Y<sub>4</sub>Te<sub>3</sub>Se<sub>2</sub>S<sub>2</sub> (C2/m, #12) by r2SCAN + spin-orbit coupling → intrinsic conductivity per unit relaxation time (σ/τ) along the best-conducting principal axis at T = 900 K 0.0030 ×10¹⁸ per Ω m s, second-largest principal value of intrinsic σ/τ at 900 K 0.00034 ×10¹⁸ per Ω m s, electrical conductivity divided by relaxation time (undoped, third-best conducting axis, 900 K) 0.00030 ×10¹⁸ per Ω m s
NaSnP (P6<sub>3</sub>mc, #186) by HSE06 + spin-orbit coupling → intrinsic electrical conductivity divided by the relaxation time at 600 K 0.00070 ×10¹⁸ per Ω m s, intrinsic electrical conductivity divided by the relaxation time at 900 K 0.034 ×10¹⁸ per Ω m s